r2SCAN+rVV10 predicts that Mg substituting for Ag in Ag2MnF5 (C2/c) (1 in 8) has a ΔE_sub of -5.32 eV. r2SCAN+D3(BJ)-ATM+SOC gives As_Nb in 211 MAX phase Nb2AlC (substituted fraction x = 1/16) (remark: doubtful: it includes the strain energy of another functional's geometry) a ΔE_sub of 4.36 eV. PET-OMat-S (machine-learned potential) predicts that Ir substituting for Co in Fe6CoNi5 (P4/mmm) (1 in 4) has a ΔE_sub of -0.08 eV. r2SCAN+SOC gives Nb_Ti in Ti3Si (Pm-3n) (substituted fraction x = 1/24) a ΔE_sub of 0.00 eV.